Computed values

Sr4As2ClBr (space group P2/m) by PET-OMAD-S (machine-learned potential) -> V/N 31.1 Å³ per atom